[OFR2] Mo3Ta3C4N2 [P2] (remark: doubtful: it includes the strain energy of another functional's geometry): mixing energy relative to TaMoN2 and TaMoC2 in the Pmm2 structure = -110.7 meV atom⁻¹